Calculated properties

[r²SCAN] MnCo4Ga5 in P4/mmm: states at the Fermi level = 0.36 per eV per atom